Calculated properties

Crystal  Symmetry  System  Theory  Remark  Defect formation energy [eV]
tetragonal Mo₃B₂  P4/mbm, no. 127  neutral Mo vacancy (V_Mo) (6-fold site), 30-atom supercell, Mo-rich conditions  DFT-PBE  -  2.62
orthorhombic ZrTi₃O₈  Cmmm, no. 65  neutral Zr vacancy (V_Zr), 48-atom host supercell, chemical potentials taken from the elemental phases  DFT (LDA)  -  16.35
Cs₂SnI₆ double perovskite  -  neutral interstitial Ne atom (Neᵢ), 36-atom host supercell, chemical potentials taken from the elemental phases  DFT-PBEsol  -  0.57
As₂Se₃  -  neutral As vacancy (V_As) (6-fold site) in a sheet, 30-atom supercell, Se-rich conditions  DFT (LDA)  -  2.27
trigonal InGaN₂  P3m1, no. 156  neutral In vacancy (V_In), 36-atom host supercell, chemical potentials taken from the elemental phases  DFT-PBEsol  -  6.18
Al3PAsSb  Cm  neutral O interstitial, 36-atom cell, from the pure elements  SevenNet-l3i5+D3(BJ) (machine-learned potential)  -  -2.06
SiGe  Cm  neutral Cu interstitial, 30-atom cell, Si-rich  LAK  doubtful: it includes the strain energy of another functional's geometry  2.24
cubic Ge₃N₄  I4̄3d, no. 220  neutral interstitial H atom (Hᵢ), 28-atom supercell, Ge-rich conditions  PET-OMat-S+D3(BJ) (machine-learned potential)  -  0.13
trigonal Ga₆Al₂P₇As  P3m1, no. 156  neutral Ga vacancy (V_Ga) (site 5 of 6), 48-atom host supercell, chemical potentials taken from the elemental phases  DFT-r2SCAN  -  4.70
cubic Ti₂MoNi  Fm3̄m, no. 225  neutral Ni vacancy (V_Ni), 32-atom host supercell, chemical potentials taken from the elemental phases  DFT-PBEsol  -  2.99
tetragonal CsK₂RbI₂Br₂  I4̄m2, no. 119  neutral K vacancy (V_K) (next to 4 Br and 2 I), 32-atom host supercell, chemical potentials taken from the elemental phases  MACE-MPA-0+D3(BJ) (machine-learned potential)  -  2.91
SnSi4C3Ge2  P3m1  neutral Si-on-Ge antisite (3-fold site), 30-atom cell, from the pure elements  DFT-PBE  -  -0.27
monoclinic GeSi₂O₆  C2, no. 5  neutral interstitial Li atom (Liᵢ), 36-atom host supercell, chemical potentials taken from the elemental phases  PBE+D3  doubtful: it includes the strain energy of another functional's geometry  -0.37
tetragonal Ga₂AsP  P4̄m2, no. 115  neutral Ga vacancy (V_Ga) (next to 4 P), 32-atom host supercell, chemical potentials taken from the elemental phases  PET-OMat-S (machine-learned potential)  -  3.92
HfCoNiSi2  C2/m  neutral Co-on-Hf antisite, 30-atom cell, from the pure elements  SevenNet-0 (machine-learned potential)  -  3.18
Ta4Zn5  I4/mmm  neutral Ta-on-Zn antisite (14-fold site), 27-atom cell, Ta-rich  DFT-PBE  -  0.84
Ga2Al2GeO8  Cm  neutral Al vacancy (4-fold site), 26-atom cell, from the pure elements  revPBE  doubtful: it includes the strain energy of another functional's geometry  11.51
monoclinic NaLiAl₂O₄  C2/m, no. 12  neutral antisite Na on the Li sublattice (Na_Li), 32-atom host supercell, chemical potentials taken from the elemental phases  SevenNet-l3i5 (machine-learned potential)  -  0.77
trigonal WMoN₂  P3m1, no. 156  neutral N vacancy (V_N) (site 3 of 4), 32-atom host supercell, chemical potentials taken from the elemental phases  DFT-r2SCAN  doubtful: it includes the strain energy of another functional's geometry  1.49
hexagonal MnB₂  P6/mmm, no. 191  neutral interstitial N atom (Nᵢ), 24-atom supercell, Mn-rich conditions  DFT-PBE  not the ground state  4.78
BiSbSeTe₂  -  neutral Bi vacancy (V_Bi) (next to 4 Se and 2 Te) in a sheet, 20-atom host supercell, chemical potentials taken from the elemental phases  DFT-PBE  doubtful  2.74
trigonal W₄SSe₇  P3m1, no. 156  neutral W vacancy (V_W) (site 1 of 4), 36-atom host supercell, chemical potentials taken from the elemental phases  PET-OMat-S (machine-learned potential)  doubtful: it includes the strain energy of another functional's geometry  3.94
orthorhombic Sn₂GeSi₅  Pmm2, no. 25  neutral antisite Si on the Ge sublattice (Si_Ge), 32-atom host supercell, chemical potentials taken from the elemental phases  DFT-PBEsol  -  0.05
triclinic In₄GaAlP₆  P1, no. 1  neutral interstitial H atom (Hᵢ), 36-atom host supercell, chemical potentials taken from the elemental phases  revPBE+D3(BJ)  doubtful: it includes the strain energy of another functional's geometry  1.63